Simulation summary

Cr$_{5}$N$_{6}$ [P6$_{3}$/mcm], Mg$_{i}$ center by r2SCAN+U -> binding energy of one added Mg atom 2.68 eV, voltage for one added Mg atom 1.34 V, volume that one added Mg atom takes up 10.9 Å³, change of the cell's net moment with one Mg atom added 1.09 μB